Calculations on LiTl₂MoCl₆ (R3̄m) with r²SCAN+U+rVV10 shifted to the HSE06 gap yield a refractive index at 589 nm (across c) of 2.14 and a refractive index at 589 nm (along c) of 2.12.

Calculations on KMoSbO₅ (P2₁/c) with r²SCAN shifted to the HSE06 gap yield a refractive index at 589 nm (at 13° from c) of 1.97, a refractive index at 589 nm (along b) of 1.98 and a refractive index at 589 nm (at 31° from a) of 2.00.

With r²SCAN+rVV10 shifted to the HSE06 gap, we obtain for C₂₄H₁₆CoN₁₀Se₂ (P1̄) a refractive index at 589 nm (at 29° from b) of 1.78, a refractive index at 589 nm (at 36° from a) of 2.00 and a refractive index at 589 nm (at 34° from c) of 2.13.

With r²SCAN+rVV10 shifted to the HSE06 gap, we obtain for C16H12N2O5Pb (C2/c) a refractive index at 589 nm (at 7° from a) of 1.62, a refractive index at 589 nm (along b) of 1.89 and a refractive index at 589 nm (nearly perpendicular to the ab plane) of 2.08.

Calculations on BaSn(AsO₄)₂ (C2/m) with r²SCAN shifted to the HSE06 gap yield a refractive index at 589 nm (nearly perpendicular to the bc plane) of 1.73, a refractive index at 589 nm (along b) of 1.73 and a refractive index at 589 nm (at 4° from c) of 1.79.

Calculations on KNa₂Tl₃Br₆ (C2/m) with r²SCAN+rVV10 shifted to the HSE06 gap yield a refractive index at 589 nm (at 50° from a) of 1.99, a refractive index at 589 nm (along b) of 1.99 and a refractive index at 589 nm (at 34° from c) of 2.05.

Calculations on ZnMn₃F₈ (C222) with r²SCAN+U shifted to the HSE06 gap yield a refractive index at 589 nm (along a) of 1.44, a refractive index at 589 nm (along b) of 1.46 and a refractive index at 589 nm (along c) of 1.47.

With r²SCAN+rVV10 shifted to the HSE06 gap, we obtain for Na₂CrPa₂Se₆ (P1̄) a refractive index at 589 nm (at 31° from b) of 2.28, a refractive index at 589 nm (nearly perpendicular to the ab plane) of 2.31 and a refractive index at 589 nm (at 59° from a) of 2.69.

With r²SCAN shifted to the HSE06 gap, we obtain for RbBe₄P₃ (P4/mmm) a refractive index at 589 nm (across c) of 2.89 and a refractive index at 589 nm (along c) of 2.91.

With r²SCAN shifted to the HSE06 gap, we obtain for TlHg3F7 (C2/m) a refractive index at 589 nm (at 30° from c) of 1.91, a refractive index at 589 nm (at 55° from a) of 1.93 and a refractive index at 589 nm (along b) of 1.95.

With r²SCAN shifted to the HSE06 gap, we obtain for Cs₂K₂B₁₀O₁₇ (C2/c) a refractive index at 589 nm (at 30° from a) of 1.52, a refractive index at 589 nm (along b) of 1.56 and a refractive index at 589 nm (at 17° from c) of 1.58.

Calculations on LiBe2AlS4 (I-42m) with r²SCAN shifted to the HSE06 gap yield a refractive index at 589 nm (across c) of 2.20 and a refractive index at 589 nm (along c) of 2.21.

Calculations on FeF3 (R-3) with r²SCAN+U+rVV10 shifted to the HSE06 gap yield a refractive index at 589 nm (across c) of 1.59 and a refractive index at 589 nm (along c) of 1.51. In experiments on FeF3 (R-3c), the refractive index is 1.541 (at 589 nm, in the basal plane) and the refractive index is 1.552 (at 589 nm, along c).

With r²SCAN shifted to the HSE06 gap, we obtain for CsZn2(BO3)Cl2 (R32) a refractive index at 589 nm (across c) of 1.57 and a refractive index at 589 nm (along c) of 1.58.

Calculations on KGaTe₃ (P1) with r²SCAN+rVV10 shifted to the HSE06 gap yield a refractive index at 589 nm (at 43° from b) of 2.65, a refractive index at 589 nm (at 25° from c) of 2.98 and a refractive index at 589 nm (at 45° from a) of 3.32.

Calculations on Sc(TeO₃)F (Pnna) with r²SCAN shifted to the HSE06 gap yield a refractive index at 589 nm (along a) of 1.90, a refractive index at 589 nm (along b) of 1.99 and a refractive index at 589 nm (along c) of 1.95.